Calculated properties

DFT-PBEsol predicts that In3SbBi2 (Pmm2) (+2% biaxial strain in the (001) plane) has a volume of 29.0 Å³ per atom.